DFT results

When Fe<sub>53</sub>Mn in #155 is calculated with r²SCAN, the atomic volume is 12.3 Å³ per atom.
When Pt<sub>3</sub>Ru in #123 is calculated with r²SCAN, the bulk elastic modulus is 286 GPa.
We ran r²SCAN on a GaN<sub>2</sub>Zr<sub>4</sub>(0001) slab in #194 and found that its work function Φ is 4.51 eV.
We ran GGA-PBEsol on BiSc<sub>2</sub>Se in #166 and found that its atomic volume is 22.7 Å³ per atom.
When Li4Zr3O8 in C2/m is calculated with r2SCAN+rVV10, the magnetic moment per atom is 0.00 Bohr magnetons per atom.
We ran r2SCAN+rVV10 on Ho5NiBi2 in Pnma and found that its enthalpy of formation is -0.71 eV/atom.
When the (112) surface of In4AsSe3 in I4/mmm is calculated with PET-MAD, on structures that it relaxed and DFT didn't (remark: on (112), O next to In, H to As), the activation energy for dissociative chemisorption of H<sub>2</sub>O(g) (ML potential energies and geometries) is 0.33 eV, the MLIP activation barrier E<sub>a</sub> for dissociation of adsorbed H<sub>2</sub>O at MLIP-optimized geometries is 0.78 eV, the transition-state energy for H<sub>2</sub>O dissociation (MLIP energies and geometries) is 0.329 eV and the machine-learned force field (MLFF) energy of side-by-side H<sub>2</sub>O dissociation products at MLFF-optimized geometries is 0.10 eV.
When AlAsGaP in #160 is calculated with QSGW with the vertex, the QP energy gap at the vertex-corrected QSGW level is 2.39 eV and the E<sub>g</sub>^dir (QSGW + vertex) is 2.39 eV.
When Ca<sub>2</sub>O<sub>8</sub>Ti<sub>3</sub> in #12 is calculated with G0W0 from r2SCAN, the calculated G0W0 band gap is 4.90 eV.
When orthorhombic N<sub>2</sub>SiZn in #33 is calculated with HSE, the calculated band gap E<sub>g</sub> is 4.91 eV.
We ran HSE on MgN<sub>2</sub>Ti in #155 and found that its calculated band gap E<sub>g</sub> is 1.48 eV.
When ordered YSe<sub>0.25</sub>S<sub>0.75</sub> in #194 is calculated with r²SCAN, the magnetic moment per atom is 0.00 Bohr magnetons per atom.
When ordered Mg<sub>0.2</sub>Hg<sub>0.8</sub>Te in #119 (start: HSE06) is calculated with G0W0 from HSE06, the smallest direct quasiparticle gap from G0W0 on top of HSE06 is 0.66 eV and the smallest vertical gap relative to the band gap E<sub>g</sub>, both from HSE06-based G₀W₀ is 0.00 eV.
When InO<sub>6</sub>Sr<sub>2</sub>Ta in #87 is calculated with r²SCAN, the density is 7.01 g/cm³, the energy above the convex hull of competing phases is 7 meV/atom and the atomization energy per atom is 6.05 eV/atom.
When a CrNb<sub>3</sub>S<sub>6</sub>(0001) slab in #182 is calculated with r²SCAN (remark: on (0001), with the saddle 0.11 eV below the gas), the r2SCAN activation energy for NH<sub>3</sub> dissociation from the gas phase is 0.00 eV.
We ran r2SCAN+rVV10 on a HgS<sub>5</sub>Y<sub>7</sub>(027) slab in #63 and found that its surface energy per unit area is 1.20 J/m2.